Formula, Space group, Case, Functional, Remark, Substitutional energy [eV]
ordered CdS0.25Te0.75, "Pmm2, orthorhombic", "bismuth at the tellurium position (site 2 of 2), substitution level 1/12", LDA, doubtful: it includes the strain energy of another functional's geometry, 1.8
VRh, "P4/mmm, tetragonal", "hafnium at the vanadium position, substitution level 1/16", AM05, doubtful: it includes the strain energy of another functional's geometry, -0.7
ZrTi5NbN7, "Cm, monoclinic", "oxygen at the nitrogen position (site 1 of 7), substitution level 1/21", PBEsol, -, -1.7
MoCoNi2Si5, I-4m2, "Ti substituting for Mo, 1 in 5", AM05, doubtful: it includes the strain energy of another functional's geometry, -1.7
SiBi4Se7, P-3m1, "Ge substituting for Bi (site 1 of 2), 1 in 12", r²SCAN+rVV10, -, 0.6
Hg2Zn2SeTe3, Pm, "I substituting for Se (site 1 of 2), 1 in 4", PET-MAD-S 1.6+D3(BJ) (machine-learned potential), -, 0.0
CsCl-type RhIn, Pm-3m, "Hf substituting for Rh, 1 in 16", r²SCAN+SOC, doubtful: it includes the strain energy of another functional's geometry, 1.4
KHS (potassium sulfhydrate), "R3m, rhombohedral", "rubidium at the potassium position, substitution level 1/12", MS0, doubtful: it includes the strain energy of another functional's geometry, 0.0
KTlI2, "R-3m, rhombohedral", "lead at the thallium position, substitution level 1/7", PBEsol, -, 1.7
Mg2Zn4S3Se3, "Pm, monoclinic", "bromine at the selenium position (site 3 of 3), substitution level 1/6", r2SCAN, -, 1.8
Y6AsN2S2, C2/m, "Sc substituting for Y (site 1 of 2), 1 in 24", HSE06, doubtful: it includes the strain energy of another functional's geometry, 0.3
Ru2Al3, "I4/mmm, tetragonal", "tantalum at the ruthenium position, substitution level 1/10", MACE-MPA-0 (machine-learned potential), -, 1.7
In5AlP4As2, "Pm, monoclinic", "tellurium at the phosphorus position (site 3 of 4), substitution level 1/16", HSE06, doubtful, 1.1
In3GaSe3S, -, "Sn substituting for Ga in a sheet, 1 in 4", r2SCAN, doubtful, 1.4
Sc3CoAl3Sn2, "P31m, trigonal", "indium at the aluminum position, substitution level 1/9", r²SCAN+SOC, doubtful: it includes the strain energy of another functional's geometry, 0.6
ordered In0.125Ga0.5Al0.375Sb, "Cm, monoclinic", "selenium at the antimony position (site 2 of 8), substitution level 1/24", vdW-DF3-opt1, doubtful: it includes the strain energy of another functional's geometry, -0.6